Task: estimate the HSE06 ΔSCF on r²SCAN+rVV10 geometries result for a surface Zr atom (bonded to 8 O; 1.9 Å below the adsorbate-free surface's top heavy atom) beside intact adsorbed Si(nPr)(OMe)3 on ($\bar{1}$11)-oriented monoclinic ZrO$_2$ after surface hydroxylation (4.5 × 10¹⁴ OH/cm² in bridging sites) (0.75 nm⁻² coverage) (remark: its lab check passed, but had no case like this; its calibration, in a metal, may not carry over; a bond of the surface opens; less sure for a transition metal in a compound).
Answer: Zr 3d5/2 BE (vs. E$_{vac}$ of the adsorbate-free surface, one-point calibration to experiment) 186.33 eV